First-principles data

Compound, Symmetry, Method, Formation energy per atom [eV/atom]
La2Mn2O5N, C2, r²SCAN, -2.65
potassium thallium aluminum fluoride (KTl2AlF6), Fm-3m, GGA-PBE, -2.73
Ho2(BF4)3F3, R3c, HSE, -3.49
Th-Co-Au-Pb compound Th2CoAuPb2, I-42d, r²SCAN, -0.49
cerium palladium bismuth antimonide (CePd2BiSb), P4/nmm, r²SCAN, -0.79
Cs3GdI2Cl4, C2/c, GGA-PBE, -1.99
KPt2P, P63/mmc, r²SCAN, -0.36
rubidium molybdenum rhenium arsenide (RbMoReAs2), P-6m2, r²SCAN, -0.38
Mn-Ru compound Mn2Ru, Pnma, r²SCAN, -0.09
lanthanum copper gold silicide (LaCu2AuSi), I4mm, r²SCAN, -0.52
potassium thallium manganese oxide (KTlMnO4), P-3m1, r²SCAN, -1.52
K2Cu3Te3, P4/nmm, r²SCAN, -0.53